compound & space group & method & result \\
\hline
C$_4$H$_6$N$_8$O$_4$ & Fdd2, no. 43 & r²SCAN+rVV10 & average C Bader charge 1.23 e; average H Bader charge 0.40 e; average O Bader charge -0.54 e; average N Bader charge -0.65 e \\
EuV$_2$O$_6$ (europium vanadium oxide) & C2/m, no. 12 & r²SCAN & average Eu Bader charge 1.98 e; average V Bader charge 2.26 e; average O Bader charge -1.08 e \\
intermetallic Pd$_6$Pt$_5$Cu & Cmmm, no. 65 & r²SCAN & average Pd Bader charge 0.09 e; average Pt Bader charge -0.18 e; average Cu Bader charge 0.38 e \\
Zn3In2Se6 & P3m1 & r²SCAN+rVV10 & average Zn Bader charge 0.83 e; average In Bader charge 1.17 e; average Se Bader charge -0.80 e \\
Pd$_5$AlSe (palladium aluminum selenide) & P4/mmm, no. 123 & r²SCAN & average Pd Bader charge -0.31 e; average Al Bader charge 1.79 e; average Se Bader charge -0.24 e \\
intermetallic Au$_6$GaAl$_3$ & P2$_1$/m, no. 11 & r²SCAN & average Au Bader charge -1.08 e; average Ga Bader charge 0.68 e; average Al Bader charge 1.93 e \\
Rb$_8$ZrMo$_6$O$_{24}$ (rubidium zirconium molybdenum oxide) & C2/m, no. 12 & r²SCAN & average Rb Bader charge 0.89 e; average Zr Bader charge 2.75 e; average Mo Bader charge 2.69 e; average O Bader charge -1.08 e \\
K3LiRhO4 & C2/c & r²SCAN & average K Bader charge 0.83 e; average Li Bader charge 0.88 e; average Rh Bader charge 1.26 e; average O Bader charge -1.16 e \\
intermetallic BaCaAu$_2$ & Amm2, no. 38 & r²SCAN & average Ba Bader charge 1.22 e; average Ca Bader charge 1.40 e; average Au Bader charge -1.31 e \\
Sr$_6$Rh$_2$NI$_3$ & C2/m, no. 12 & r²SCAN+rVV10 & average Sr Bader charge 1.34 e; average Rh Bader charge -1.79 e; average N Bader charge -1.97 e; average I Bader charge -0.84 e \\
SnVO$_2$ (tin vanadium oxide) & C2/m, no. 12 & r²SCAN+U & average Sn Bader charge 0.69 e; average V Bader charge 1.93 e; average O Bader charge -1.31 e \\
intermetallic Ti$_2$Ni$_9$Zn & P4/mmm, no. 123 & r²SCAN & average Ti Bader charge 1.45 e; average Ni Bader charge -0.36 e; average Zn Bader charge 0.31 e \\
BaV3(BO3)4 & P1 & r²SCAN+U & average Ba Bader charge 1.63 e; average V Bader charge 2.12 e; average B Bader charge 2.41 e; average O Bader charge -1.47 e \\
intermetallic Cs$_2$Hg$_5$ & C2/m, no. 12 & r²SCAN & average Cs Bader charge 0.72 e; average Hg Bader charge -0.29 e \\
intermetallic YAu$_4$Ga$_2$Al & R$\bar{3}$m, no. 166 & r²SCAN & average Y Bader charge 1.79 e; average Au Bader charge -1.13 e; average Ga Bader charge 0.39 e; average Al Bader charge 1.95 e \\
intermetallic NbV$_6$W$_5$ & Immm, no. 71 & r²SCAN & average Nb Bader charge 0.26 e; average V Bader charge 0.66 e; average W Bader charge -0.84 e \\